First-principles data

the InPd2Dy(110) surface (Fm-3m) (slab thickness = 4.7 Å) was studied in GAM, where its computed bandgap equals 0.00 eV.
the Zr2BN(001) surface (Cmcm) (slab thickness = 12.7 Å) was studied in HISS, where its computed bandgap equals 0.00 eV.